aqueous-phase [In(C6H6NO6)(H2O)3], capped octahedral, singlet, ligand bound by 1 amine N and 3 carboxyl O; ligand, in any protonation state: nitrilotriacetate / ωB97M-V/SMD//B3LYP-D4 with no outer waters / Wiberg bond index (WBI) for In–O(carboxyl): 0.36 / Wiberg bond order of the In–N(amine) bond: 0.25 / WBI(In–OH₂): 0.26